Computed values

compound & space group & system & functional & remark & result \\
\hline
K$_2$AgAs$_3$Se$_6$ & P2$_1$/c, monoclinic & Ho replacing Ag & r2SCAN+rVV10 with HSE06 band edges & further charges may be stable & zero-phonon line for electron capture in charge state +2 1.36 eV; lattice relaxation energy for electron capture by the +2 charge state 0.56 eV; average phonon energy ⟨ħω⟩ for electron trapping at a defect of charge +2 13 meV; lower-bound estimate of the Huang–Rhys parameter S for electron trapping in charge state +2 43.3; classical energy barrier to non-radiative electron capture by the defect in charge state +2 0.28 eV; luminescence band maximum for radiative capture of an electron by the defect with charge +2 0.79 eV \\
MgTi$_2$O$_2$(PO$_4$)$_2$ & P2$_1$/c, monoclinic & F replacing O, 4e (0.23, 0.16, 1.0) & r2SCAN with HSE06 band edges & further charges may be stable; Its formation energy is below zero at every Fermi level, so either the crystal takes up this defect in bulk, or a competing phase that would limit it isn't listed & ZPL position for hole capture by a center of charge 0 3.50 eV; reorganization energy for hole capture by the q = 0 defect 1.02 eV; mean energy of the phonons coupled to hole capture by a centre of charge 0 96 meV; Huang–Rhys factor (lower bound) for hole capture in the 0 charge state 10.6; classical hole capture barrier from the configuration coordinate diagram (initial charge 0) 1.51 eV; PL peak position for radiative hole capture by the 0 charge state 2.48 eV \\
BaZn$_2$Si$_2$O$_7$ & Cmcm, orthorhombic & (1 1 0) surface, terminated by 2 O, with Si beneath & r2SCAN meta-GGA & - & energy of occupied surface states above the valence band maximum 0.51 eV; mean in-plane tensile surface stress -0.2 N/m \\
Ba$_8$HfTi$_7$O$_{24}$ & I4mm, tetragonal & (1 0 0) surface, Ba$_8$O$_8$-terminated, with HfTi$_7$O$_{16}$ beneath, from the bulk band edges & HSE06 hybrid DFT & - & conduction band minimum below the vacuum level 0.4 eV \\
ordered W$_{0.5}$Mo$_{0.5}$ & Fd$\bar{3}$m, cubic & dilute solid solution of copper & r2SCAN meta-GGA & it replaces Mo & heat of solution ΔH$_{sol}$ at the solubility limit 1.32 eV; volume change of the host lattice -2.9 Å³ per solute atom; strongest solute–vacancy binding energy among neighboring sites 0.10 eV \\
InAlTe$_3$ & Cc, monoclinic & Te-on-Al antisite & r2SCAN+rVV10 with HSE06 band edges & further charges may be stable & zero-phonon line for electron capture in charge state 0 0.89 eV; lattice relaxation energy for electron capture by the 0 charge state 0.27 eV; average phonon energy ⟨ħω⟩ for electron trapping at a defect of charge 0 17 meV; lower-bound estimate of the Huang–Rhys parameter S for electron trapping in charge state 0 16.2; classical energy barrier to non-radiative electron capture by the defect in charge state 0 0.36 eV; luminescence band maximum for radiative capture of an electron by the defect with charge 0 0.62 eV \\
ordered Hf$_{0.5}$Zr$_{0.5}$O$_2$ & Pc, monoclinic & W–Sr defect pair (W$_{\mathrm{Hf}}$–Sr$_{\mathrm{Hf}}$), long-range-ordered alloy & HSE06 hybrid DFT & the host may rearrange around Sr_Hf–W_Hf(+2) & charge-state transition level (+2/0) referenced to the VBM 0.97 eV; charge-state transition level (+2/0) under the CBM 4.61 eV \\
WP$_3$O$_9$ & Cc, monoclinic & (1 0 $\bar{1}$) surface, P-terminated, with O beneath, from the bulk band edges & r2SCAN+U & - & conduction band minimum below the vacuum level 1.7 eV \\
defect spinel Zn$_2$Ti$_3$O$_8$ & - & Al replacing Ti & r2SCAN with HSE06 band edges & further charges may be stable & acceptor ionization energy (0/−1) 1.10 eV; charge-state transition level (0/−1) under the CBM 3.31 eV \\
LaYCu2Si2 & P-3m1 & (0001) surface, ending in half a plane of La over CuSi & r2SCAN meta-GGA & - & displacement of surface lanthanum atoms away from the middle of the slab -0.38 Å \\
Y2Ru3Ir & P63/mmc & (10-11) surface, ending in half a plane of Ir over YRu & r2SCAN meta-GGA & - & surface energy per unit area 2.1 J m-2 \\
C$_2$H$_4$LiO$_5$P & P2$_1$/c, monoclinic & (0 0 1) surface, H-terminated, with LiO beneath & r2SCAN+rVV10 & - & energy of occupied surface states above the valence band maximum 0.11 eV; mean in-plane tensile surface stress 0.7 N/m \\